Simulation summary

Crystal; System; Method; Result
bare tungsten(110); "bis(cyclopentadienyl)dimethylhafnium adsorbed on a full inhibitor layer of pyridine (bound by pyridine → C5H4N* + ½ H2; 4.7 per nm²), 1.48 nm² cell"; r2SCAN+rVV10; "shortest distance from the molecule's C to an inhibitor's H 2.48 Å; height of the precursor's Hf above the undisturbed layer's top heavy atom 3.6 Å; net Bader charge of the adsorbed molecule 0.00 e"
clean TiN(100); "(benzene)(1,3-cyclohexadiene)ruthenium adsorbed on a full inhibitor layer of aniline (bound by aniline → C6H6N* + ½ H2; 4.5 per nm²), 1.78 nm² cell"; r2SCAN+rVV10; "shortest distance from the molecule's C to an inhibitor's H 2.66 Å; height of the precursor's Ru above the undisturbed layer's top heavy atom 3.6 Å; net Bader charge of the adsorbed molecule 0.01 e"